ZnMg₂O₃ (No. 71); r²SCAN, without spin-orbit coupling, over all directions; average electron effective mass 0.33 m_0
TaTi₄RbO₂N₄ (No. 194); r²SCAN+rVV10; shear elastic modulus 142 GPa; modulus of elasticity 352 GPa
Tl₃K₅O (No. 71), (100) surface plane; r2SCAN meta-GGA (remark: on (100), N next to K, H to O); E_ads(dissociated NH₃, adjacent fragments, r2SCAN) -1.02 eV
ScCo3B (Pm-3m); r2SCAN meta-GGA (remark: the magnetic order is undecided); maximum magnetic moment on an individual atom 1.06 μB; J_s 0.07 T; absolute spin polarisation at the Fermi level 2 %; energetic preference for ferromagnetism over the lowest-lying alternative ordering -1 meV per magnetic atom
post-aragonite SrCO₃ (No. 59); G0W0@r²SCAN; theoretical fundamental band gap from G₀W₀ 8.08 eV
Al₂BeO₄ (No. 62); r2SCAN meta-GGA; mass density 3.71 g/cc; energy above the lowest-energy combination of other phases -17 meV atom⁻¹; cohesive energy per atom 6.42 eV/atom; vs experiment: density = 3.73 g/cm³ (chrysoberyl, from specific gravity)
Ba3Ga3NbSi2O14 (P321), ion: H, by: interstitial, directions: 1; r²SCAN (on a learned potential's structures, which DFT didn't relax again where its forces were small, with any size correction from that potential's own relaxations); hydrogen interstitial migration energy along the most favorable pathway 0.37 eV
MoNbAgS₄ (No. 63); r²SCAN+rVV10; average volume per atom 19.1 A^3/atom
HfLiCsSe₃ (No. 63), (011) surface plane, slab: large; the study of adsorption in HSE06+D4 (starting from r²SCAN+rVV10's structures); HSE06-D4 adsorption energy of CO -0.70 eV
Mo₃Hf₁₃N₁₆ (No. 160); r2SCAN meta-GGA; shear elastic modulus 162 GPa; modulus of elasticity 407 GPa
BiGaB₂O₆ (No. 5); DD-RSH-CAM with spin-orbit coupling; theoretical DD-RSH-CAM minimum direct gap minus fundamental gap 0.45 eV
RuPtP₈F₂₄ (No. 38), (010) surface plane; r²SCAN+rVV10; γ_surf 0.09 J m-2
Mg₃B₂N₄ (No. 134), substitutional Zn on the Mg site (Zn_Mg); r²SCAN, against HSE06's band edges; donor CTL below the CB minimum 3.10 eV; depth ΔE of the deepest defect level from the closer of E_c and E_v 0.55 eV
FeMn₃SiB₄ (No. 71); r2SCAN meta-GGA; mass density 5.98 g/cc; cohesive energy per atom 5.18 eV/atom; electronic DOS g(E_F) 0.286 per eV per atom
GeSi₃O₈ (No. 154); r2SCAN meta-GGA; mass density 3.07 g/cc; energy above the lowest-energy combination of other phases 22 meV atom⁻¹; cohesive energy per atom 6.08 eV/atom
Ti2IrO6 (Pmma); r2SCAN meta-GGA; theoretical bandgap 0.00 eV
Fe2CoSn3 (Cmmm), (041) surface; r2SCAN meta-GGA; E_vac − E_F 4.30 eV
ReLaBa₂O₆ (No. 12), (112) surface plane; RPBE (remark: on (112), nearest to O); RPBE activation energy for H₂ dissociation from the gas phase 0.22 eV; H₂ dissociation TS energy (RPBE) 0.22 eV
Ag12Mo4O17 (P2/m); r2SCAN meta-GGA; mass density 6.58 g/cc; energy above the lowest-energy combination of other phases 26 meV atom⁻¹; cohesive energy per atom 4.29 eV/atom
GaZn₁₀LiGe₈Se₁₆S₁₂ (No. 5), (101̄) surface plane; r²SCAN+rVV10; E_vac − E_VBM 5.35 eV
HgCaO₂ (No. 166), H interstitial defect (Hᵢ); the study of a defect in DD-RSH-CAM (with r²SCAN's lattice and size correction); DD-RSH-CAM donor ionization energy of interstitial hydrogen (level below E_C) 1.69 eV; DD-RSH-CAM acceptor transition level of the defect relative to the valence band maximum 3.97 eV; distance of the deepest charge transition level from the closer band edge, calculated with DD-RSH-CAM 1.69 eV; DD-RSH-CAM defect formation energy of the +1 hydrogen interstitial at the valence band edge (relative to gaseous H₂) -2.72 eV
CoRu (Pmma); r2SCAN meta-GGA; shear elastic modulus 131 GPa; modulus of elasticity 334 GPa
Fe₆MnB₂ (No. 71); r2SCAN meta-GGA; average volume per atom 10.4 A^3/atom
Cd₄MgO₅ (No. 82); HSE06 with spin-orbit coupling where it matters, at 300 K; electron density-of-states effective mass (HSE06) 0.23 m_0